DFT results

Formula, System, Method, Remark, Adsorption energy prior to reaction (negative values indicate binding) [eV], "Reaction energy after byproduct desorption, relative to the separated reactants [eV]", Energy of the separated products relative to the separated reactants for the best site identified [eV], "ΔE (separated reactants → adsorbed products, before desorption) [eV]", Gaseous product desorption energy [eV]
Si(100)-(2×1) with a monolayer of hydrogen (one H on every dimerized Si), "reaction Si-H* + GaEt3 → Si-Et* + GaHEt2 (ligand's swap with surface hydrogen), 1.18 nm² cell", HSE06-D3(BJ)//r²SCAN+rVV10, not checked against measurements, -0.76, -0.28, -0.32, -0.81, 0.53